1. NbSi2, (0001) film, about 13 Å thick, with Ta for the outermost Nb: vdW-DF2 electronic DOS in a window of about ±0.2 eV centered on the Fermi energy 0.684 states/eV per atom
2. monoclinic ordered Sc<sub>0.5</sub>In<sub>0.5</sub>N (010) surface [C2/m], 6.5 Å film: PET-OMat-S (machine-learned potential) surface energy γ 1.83 J/m²
3. stishovite (SiO<sub>2</sub>), (110) surface, 5.9 Å film: PBE+D3 CBM depth below vacuum 4.17 eV [observed: SiO2 (amorphous): electron affinity 0.9 eV (300 K, approximate)]
4. zinc-blende Sn<sub>0.5</sub>Ge<sub>0.5</sub>, neutral tin interstitial, 32-atom cell, Sn-rich: rev-vdW-DF2 formation enthalpy 2.59 eV
5. orthorhombic ordered PbHf<sub>0.5</sub>Ti<sub>0.5</sub>O<sub>3</sub> [Pmm2], niobium incorporated on the titanium sublattice, 1 in 4: PBEsol theoretical largest energy gap near the Fermi level 2.367 eV, theoretical HOMO-LUMO energy gap ΔE<sub>HL</sub> 0.000 eV
6. tetragonal FeCoPd (100) surface [I4mm], 7.0 Å film: PBE work function Φ 4.33 eV
7. orthorhombic Ti2N2ClBr [Pmm2, No. 25], nanosheet, 1-layer: LDA (remark: doubtful) CBM depth below vacuum 5.87 eV
8. ordered HfTe<sub>1.5</sub>S<sub>1.5</sub>, neutral tellurium-on-sulfur antisite (site 1 of 3) in a sheet, under +1% of biaxial strain in its plane, 32-atom cell: PBEsol (remark: doubtful) work function Φ 4.90 eV
9. monoclinic CdHfO<sub>3</sub> (001) surface [C2/m], 14.1 Å film: LDA VBM depth below vacuum 6.51 eV
10. CoNi2Cu3 [P3m1], Ga substituting for Ni (next to 6 Cu and 6 Ni), 25% Ga: PBEsol maximum site-projected spin moment 1.621 Bohr magnetons
11. luzonite AlGa3As4 [P-43m]: PET-OMAD-S (machine-learned potential) mean atomic volume 22.8 Å³/atom
12. orthorhombic Ti<sub>3</sub>MoN<sub>2</sub> (010) surface [Imm2], 6.2 Å film: PET-MAD-S 1.6 (machine-learned potential) surface energy γ 2.27 J/m²
13. tetragonal HfNi<sub>4</sub>P<sub>2</sub> [P4<sub>2</sub>/mnm]: revTPSS electronic DOS in a window of about ±0.4 eV centered on the Fermi energy 0.675 states/eV per atom
14. rhombohedral ordered In<sub>0.6</sub>Al<sub>0.4</sub>P (11-20) surface [R3m], 4.0 Å film: PBEsol surface energy γ 0.62 J/m²
15. MoSTe, sheet: LDA (remark: doubtful) CBM depth below vacuum 4.99 eV
16. trigonal Mg3SSeTe [P3m1, #156], (11-20) face, 8.5 Å slab: r2SCAN (remark: doubtful: it includes the strain energy of another functional's geometry) surface energy γ 0.43 J/m²
17. trigonal ordered In<sub>0.5</sub>Ga<sub>0.5</sub>S [P-3m1], atomically thin sheet, 3 layers: HSE06@PBE theoretical min. direct gap 2.213 eV
18. tetradymite-type Bi<sub>2</sub>Te<sub>2</sub>Se, atomically thin sheet, 3 layers: PBE+D3(BJ) VBM depth below vacuum 5.02 eV
19. BaSrF4 [R-3m], neutral Sr-on-Ba antisite, 24-atom cell: PBE mean radial displacement of the defect's first coordination shell (positive outward) -0.088 Å, maximum host-atom displacement 0.095 Å
20. rhombohedral BiSbS<sub>3</sub> [R3m], atomically thin sheet, 2 layers: PBE0@PBE theoretical band gap E<sub>g</sub> 1.62 eV
21. ScCuSTe [Pmm2]: r2SCAN lattice parameter a 4.033 Å, lattice parameter b 4.802 Å, unit-cell parameter c 4.488 Å
22. orthorhombic Ti<sub>4</sub>W<sub>2</sub>NbMoSi<sub>8</sub> [Amm2]: PBEsol electronic DOS in a window of about ±0.4 eV centered on the Fermi energy 0.473 states/eV per atom
23. Ta2BP [R-3m], (11-20) surface, 6.7 Å film: PBE work function Φ 4.24 eV
24. orthorhombic TiTaGe<sub>2</sub>Si<sub>2</sub> [F222]: r2SCAN electronic DOS in a window of about ±0.2 eV centered on the Fermi energy 0.263 states/eV per atom
25. rutile GeO<sub>2</sub> (100) surface, 6.6 Å film: LDA CBM depth below vacuum 6.55 eV
26. white tin (Sn): PBEsol lattice parameter a 5.825 Å, unit-cell parameter c 3.167 Å, ρ<sub>calc</sub> 7.337 g/cm³, mean NN distance 3.018 Å, minimum atomic pair distance r<sub>min</sub> 3.018 Å [observed: a = 5.83, c = 3.18 Å (tetragonal, 298 K), density 7.31 g/cm³ (β (white), 293 K)]
27. rhombohedral AgGaSn<sub>2</sub>O<sub>6</sub> [R3], neutral gallium-on-silver antisite, 40-atom cell: PBE (remark: doubtful: the average over energy may be far from the value at the Fermi level itself, and can even change the other way) electronic DOS in a window of about ±0.4 eV centered on the Fermi energy 0.065 states/eV per atom
28. rock-salt KF (001) surface, 13.6 Å film: PBE VBM depth below vacuum 5.98 eV [observed: KF (Fm-3m): ionisation energy 10.44 eV (photoelectric threshold)]
29. orthorhombic TiSe (001) surface [Pnma], 12.5 Å film: PW91 electronic DOS in a window of about ±0.2 eV centered on the Fermi energy 1.206 states/eV per atom
30. InGaSeS, sheet: PBEsol+D3 (remark: doubtful: it includes the strain energy of another functional's geometry) ΔH<sub>f</sub> -0.53 eV/atom
31. 2H-CdI<sub>2</sub>, atomically thin sheet, 4 layers: PBEsol+D3(BJ) VBM depth below vacuum 6.10 eV
32. Cu3Ni [Pm-3m], (111) surface, 6.1 Å film: r2SCAN work function Φ 4.97 eV